Calculated properties

Rb2Cu2HfS4 [C222], +3% uniaxial strain along [001]; hybrid DFT (HSE06); theoretical smallest direct gap: 3.467 eV; energy relative to the unstrained cell: 4.114 meV/atom; uniaxial stress, positive in tension: 1.736 GPa
InGaO₃ [Cmc2₁], uniaxial strain ε = -0.75% along [100]; DFT-LDA; theoretical smallest direct gap: 1.653 eV [experiment: unstrained InGaO3 (β-Ga2O3 type, C2/m): band gap 3.3 eV (approximate)]
chalcopyrite MgSiAs₂ [I-42d], under biaxial strain of -3% in the (001) plane; SevenNet-l3i5+D3(BJ) (machine-learned potential) (remark: without LO-TO splitting); highest zone-center phonon: 383 cm-1
Hf₃Zn [Pm-3m]; hybrid DFT (HSE06); bulk modulus: 102 GPa